Calculated properties

NiSi in Pmmn
functional: r2SCAN
electrical resistivity at 300 K: 11.1 micro-ohm cm
experiment: NiSi (Pnma): resistivity = 14 μΩ cm

orthorhombic ordered Ga0.5Al0.5As0.5Sb0.5 in No. 25
functional: PET-OMAD-S (machine-learned potential)
remark: without LO-TO splitting
highest-frequency Γ mode without LO–TO splitting: 339 cm⁻¹

orthorhombic Ca3GeF2 in No. 63
functional: PBE0
elastic Debye temperature θD: 358.8 K

InGaV2As4 in Amm2
functional: r2SCAN
N(E) within ~0.4 eV of EF: 0.209 states/eV per atom
spin polarization near EF: 98.64 %
highest zone-center phonon frequency of the computed cell: 298.4 cm⁻¹
highest spin moment of any atom: 1.944 μ_B

rhombohedral ordered In0.6Al0.4As0.8Sb0.2 in No. 160
functional: PET-OMat-S (machine-learned potential)
E_f: -0.25 eV atom⁻¹

cubic CsCdCl3 in Pm-3m, +4.5% biaxial strain in the (001) plane
functional: PBEsol+D3
strain-induced change in total energy: 21.83 meV per atom
average in-plane stress (tensile positive): 2.733 GPa

1T-niobium disulfide
functional: rev-vdW-DF2
cell volume per atom: 19.2 Å^3/atom

cubic Ca8N4Se in No. 216
functional: HSE06
calculated band gap: 1.28 eV

tetragonal zircon bismuth vanadate in No. 141, +0.75% (001) biaxial strain
functional: PET-OMAD-S (machine-learned potential)
strain-induced change in total energy: 0.911 meV per atom
average in-plane stress (tensile positive): 1.343 GPa

HgZn4SSe4 in I-4m2
functional: r2SCAN+rVV10
E_f: -0.73 eV atom⁻¹

hexagonal Mg3Pt2CuGa3 in No. 189
functional: r2SCAN
remark: doubtful
N(E) within ~0.2 eV of EF: 0.372 states/eV per atom

2H-tungsten diselenide
functional: r2SCAN+D3(BJ)
lattice parameter a: 3.299 Å
c lattice constant: 13.07 Å
density: 9.210 g/cc
average nearest-neighbour interatomic distance: 2.530 Å
shortest Se–X distance (X in the first shell): 2.530 Å
longest Se bond length in the first coordination shell: 2.530 Å
experiment: a = 3.28 Å, density = 9.2 g/cm³ (hexagonal, 298 K)

CaMgSeS in Amm2, -1.2% uniaxial strain along [010]
functional: MACE-MPA-0 (machine-learned potential)
strain-induced change in total energy: 0.676 meV per atom
applied uniaxial stress (σ > 0 for tension): -0.743 GPa

monoclinic Al2Ga2N3P in No. 8
functional: PET-MAD-S 1.6 (machine-learned potential)
polycrystalline longitudinal sound velocity: 8.002 km/s
polycrystalline transverse sound velocity: 4.517 km/s
elastic Debye temperature θD: 638.5 K

In2BiSbSe4Te2 in Cm
functional: rVV10
E_f: -0.34 eV atom⁻¹

HfMoZrCN2 in Cmcm
functional: PET-OMat-S (machine-learned potential)
Hill shear modulus: 138.9 GPa
VRH Young's modulus: 352.5 GPa
highest zone-center phonon frequency of the computed cell: 637.3 cm⁻¹
Poisson's ratio νH in the Hill approximation: 0.269
polycrystalline longitudinal sound velocity: 6.727 km/s
polycrystalline transverse sound velocity: 3.781 km/s